First-principles data

Formula & System & Functional & dTS(C-H), breaking bond [Å] & Modulus of the imaginary harmonic frequency of the transition structure on a rigid slab [cm^-1] & net QTAIM charge on the adsorbate in the transition state [e] & ZPE(TS) − ZPE(reactant state) [eV] \\
\hline
Ru(dmbd)(CO)3* → Ru(CH3C(CH)C(CH2)CH3)(CO)3* + H* on Ru(10-15) with 5.9 CO nm⁻² preadsorbed & 1.69 nm² cell, dmbd: 2,3-dimethylbutadiene & rev-vdW-DF2 & 1.83 & 505 & -0.87 & -0.16 \\
reaction Ir(C2H4)2(acac)* → Ir(CH3C(O)CC(CH3)O)(C2H4)2* + H* on Ir(211) precovered with 2.2 Si per nm² & 1.82 nm² cell, acac: acetylacetonate & rev-vdW-DF2 & 1.46 & 740 & -0.91 & -0.16 \\